DFT results

A Ga atom (bonded to 4 O; 3.39 Å from the defect) at an O vacancy holding two H (charge 0; as two H on metals; the missing O was bonded to 3 Ga; nearest metals Ga at 1.7 Å, Ga at 1.9 Å, Ga at 2.3 Å, Ga at 3.3 Å and Ga at 3.4 Å) in amorphous gallium zinc oxide with an atomic Ga:Zn ratio of 5:1 was studied in r2SCAN (remark: such values missed their lab check; a learned potential made the glass; the sign means little, as η is near 1), where its ⁷¹Ga C_Q equals -15.4 MHz and its asymmetry parameter η of the electric field gradient tensor equals 0.92.